Simulation summary

Compound, Space group, Case, Theory, Remark, Result
SrPbP, "P4/nmm, no. 129", -, r2SCAN meta-GGA, -, lowest zone-center optical phonon frequency (negative if imaginary) 40.58 cm-1
NiCoO2, "R-3m, no. 166", -, HSE06 hybrid DFT, without LO-TO splitting, highest-frequency Γ mode without LO–TO splitting 787 cm-1
NiPdZn2As2, "P-4m2, no. 115", -, r2SCAN meta-GGA, -, a-axis length 4.003 Å; cell length c 6.019 Å; density 7.674 g cm⁻³; average nearest-neighbor distance 2.448 Å; shortest Ni–neighbor distance in the first coordination shell 2.412 Å; distance from nickel to the furthest atom in its first coordination sphere 2.445 Å
MgZn3Sn4As8, "P1, no. 1", -, HSE06 hybrid DFT, -, calculated minimum direct band gap 0.811 eV
zircon-type HfSiO4, -, "biaxial ε∥ = +1%, (110) plane", DFT-LDA, -, strain energy 2.064 meV per atom; mean in-plane normal stress in the tension-positive convention 3.483 GPa
Al2Ti4O11, "P-1, no. 2", -, HSE06+D3(BJ), without LO-TO splitting, highest-frequency Γ mode without LO–TO splitting 1001 cm-1
Cd3MgO4, "Pmmm, no. 47", constrained to the Ca3MgO4 lattice, HSE06 hybrid DFT, -, calculated minimum direct band gap 1.267 eV
ZrPdAuSn, "F-43m, no. 216", constrained to the ZrPdCuSn lattice, HSE12s, -, average DOS within approximately ±0.2 eV of the Fermi level 0.277 states/eV per atom
Zn7Se2Te5, "R3m, no. 160", -, r2SCAN meta-GGA, -, electron band mass 0.14 m_0
HfZrCSb, "P-6m2, no. 187", -, HSE06 hybrid DFT, -, mean atomic volume 17.5 Å³ per atom
K2NiF4-type Rb2MgF4, "I4/mmm, no. 139", -, r2SCAN meta-GGA, without LO-TO splitting, highest-frequency Γ mode without LO–TO splitting 428 cm-1
In4GaP3Sb2, "Imm2, no. 44", -, PET-OMat-S (machine-learned potential), -, elastic Debye temperature θD 247.2 K
LuPd2Si2, I4/mmm, -, r2SCAN meta-GGA, -, c-axis resistivity–mean free path product 7.446 10⁻¹⁶ Ω m²
LaPtO4, "P-1, no. 2", -, r2SCAN meta-GGA, -, lowest zone-center optical phonon frequency (negative if imaginary) 42.97 cm-1
Sc2S2BrI, "Pmm2, no. 25", -, DFT-LDA, -, directional harmonic mean hole mass ⟨1/mh*⟩⁻¹ 0.433 m_0
Cu2ZnSnS2Se2, "C2, no. 5", -, optB88-vdW, -, mean atomic volume 22.5 Å³ per atom
B2 NiAl, "Pm-3m, no. 221", "+2% [110] uniaxial strain, lateral dimensions fixed", revTPSS, -, "average DOS within approximately ±0.2 eV of the Fermi level 0.421 states/eV per atom; average electron speed at the Fermi level 6.930 10⁵ m/s; strain energy 4.637 meV per atom; uniaxial stress (+ tensile, − compressive) 6.344 GPa"
SrPb2SnO, "P4/mmm, no. 123", -, DFT (PBEsol), -, B0 57 GPa
Na3TaS4, P-43m, -, CAM-B3LYP, -, calculated energy gap 7.11 eV
Pt3Ni2, "C2/m, no. 12", constrained to the Rh3Ni2 lattice, DFT (PBEsol), without LO-TO splitting, highest-frequency Γ mode without LO–TO splitting 265 cm-1
SrCuO6I, P312, -0.75% uniaxial strain along [1-100], HISS, without LO-TO splitting, highest-frequency Γ mode without LO–TO splitting 781 cm-1
NbCo2Cu, Fm-3m, +0.75% biaxial strain in the (001) plane, DFT (PBEsol), without LO-TO splitting, highest-frequency Γ mode without LO–TO splitting 251 cm-1
SrBe2N2, "I4/mcm, no. 140", -, MN12-SX, -, calculated minimum direct band gap 3.226 eV
LaPdSn, P-62m, +4.5% uniaxial strain along [11-20], HSE06 hybrid DFT, without LO-TO splitting, highest-frequency Γ mode without LO–TO splitting 168 cm-1
SrAg2Al, R3m, on the lattice of SrAg2Zn, r2SCAN meta-GGA, -, phonon-limited basal-plane resistivity at room temperature 12.66 μΩ·cm; c-axis electron-phonon resistivity at room temperature 82.19 μΩ·cm; λ 0.467; electron mean free path λ (300 K) 7.534 nm
Zr3Au2In, "P4/mmm, no. 123", -, DFT (PBEsol), -, mean atomic volume 19.7 Å³ per atom
Sc2Te2O6ClF, "Pm, no. 6", -, SevenNet-l3i5+D3(BJ) (machine-learned potential), -, mean atomic volume 16.8 Å³ per atom
ZnAlB4, "Immm, no. 71", -, SevenNet-l3i5 (machine-learned potential), -, mean atomic volume 8.9 Å³ per atom
CsRb2Ir3Se6, "Cm, no. 8", -, MACE-MPA-0 (machine-learned potential), -, heat of formation -0.58 eV atom⁻¹
Rh5Cu, P4/mmm, at 16 GPa, HISS, -, lowest zone-center optical phonon frequency (negative if imaginary) 102.6 cm-1
Y2C, P-3m1, -, DFT (PBEsol), -, average DOS within approximately ±0.2 eV of the Fermi level 0.992 states/eV per atom; average electron speed at the Fermi level 2.299 10⁵ m/s; directionally averaged bare plasma frequency 2.873 eV; Drude ħω_p (ab-plane component) 3.139 eV; Drude plasma frequency for light polarized along c 2.252 eV; ρ0λ averaged over transport directions 16.40 10⁻¹⁶ Ω m²
AgSn2Te3, "Immm, no. 71", -, HSE06 hybrid DFT, without LO-TO splitting, highest-frequency Γ mode without LO–TO splitting 119 cm-1